- VPbTlBr₆ [P312, no. 149]: r2SCAN+U+rVV10 nearest-neighbour bond length d(V–Br) 2.56 angstrom, nearest-neighbour bond length d(Pb–Br) 3.00 angstrom, nearest-neighbour bond length d(Tl–Br) 3.25 angstrom
- C₈H₁₀Cl₂MnN₄O₂ [C2/c, no. 15]: r2SCAN+rVV10 nearest-neighbour bond length d(O–H) 0.97 angstrom, nearest-neighbour bond length d(C–H) 1.08 angstrom, nearest-neighbour bond length d(C–N) 1.33 angstrom, nearest-neighbour bond length d(Mn–N) 2.26 angstrom, nearest-neighbour bond length d(H–Cl) 2.27 angstrom
- RbNaAgSb [P21/m]: r2SCAN+rVV10 nearest-neighbour bond length d(Ag–Sb) 2.69 angstrom, nearest-neighbour bond length d(Na–Sb) 3.25 angstrom, nearest-neighbour bond length d(Rb–Ag) 3.47 angstrom
- Li2PaZrS4 [P2/m]: r²SCAN nearest-neighbour bond length d(Li–S) 2.61 angstrom, nearest-neighbour bond length d(Zr–S) 2.65 angstrom, nearest-neighbour bond length d(Pa–S) 2.72 angstrom